DFT results

When the (1 0 0) surface plane of ZnNb4S8 (F-43m) is calculated with the study of adsorption in HSE06 (starting from r²SCAN's structures), the adsorption energy of H by HSE06 is -0.21 eV.
We ran r²SCAN+rVV10 on the (0 0 1) surface plane of GeAs2Se (Pmc2_1) and found that its surface energy is 0.2 J/m².
When HfSnO4 (P2/c) is calculated with DFT-HSE06, the computed least direct gap is 5.31 eV, the computed band gap with spin-orbit coupling is 5.27 eV, the density is 8.29 g/cm³ and the energy above competing phases is 28 meV/atom.
We ran r²SCAN+rVV10 on NaLa5S8 (I-4) (face: (0 0 1)) and found that its share of the equilibrium shape on {001} is 4 %.
We ran DFT-r2SCAN on the (01-13) surface of SrZr2ON2 (P-3m1) and found that its surface energy is 1.1 J/m².
When Al5Cr2V5O18 (P-1) is calculated with r²SCANh, the computed least direct gap is 1.91 eV, the density is 4.65 g/cm³ and the energy above competing phases is 24 meV/atom.
When Se5S (C2) is calculated with DFT-r2SCAN, the magnetic moment is 0.0 μB per atom.
When ZnGaSbTe (Pmm2) is calculated with r²SCAN+rVV10, the bulk modulus is 53 GPa.